Computed values

[r2SCAN+rVV10] MoSeTe [R3m], [1-100], [11-20] shear strain component = +6.75%: softest optical mode frequency at q = 0 (negative if unstable) = 137.5 1/cm